Simulation summary

rhombohedral Ga₇P₃As₄ (space group R3m) by HISS -> calculated min. direct gap 2.045 eV